When the gas-phase reaction SiEtCl3 → SiEtCl2 + Cl is calculated with CCSD(T)//PBE0-D3(BJ), the bond dissociation enthalpy at 298 K is 463.8 kJ/mol.

We ran r2SCAN-D4//PBE0-D3(BJ) on the gas-phase reaction InMe2Ph → InMe2 + Ph (remark: not checked against measurements) and found that its bond dissociation enthalpy at 298 K is 279.0 kJ/mol.

When the gas-phase reaction GaH2(OEt) → GaH2 + OEt is calculated with ωB97M(2)//PBE0-D3(BJ) (remark: not checked against measurements), the bond dissociation enthalpy at 298 K is 399.9 kJ/mol.

We ran ωB97M-V//PBE0-D3(BJ) on the gas-phase reaction SiH2(NHtBu)2 → SiH(NHtBu)2 + H and found that its bond dissociation enthalpy at 298 K is 397.1 kJ/mol, its Gibbs energy of reaction at 298 K and 1 bar is 361 kJ/mol, its Gibbs energy of reaction at 500 K and 1 bar is 335 kJ/mol and its Gibbs energy of reaction at 700 K and 1 bar is 309 kJ/mol.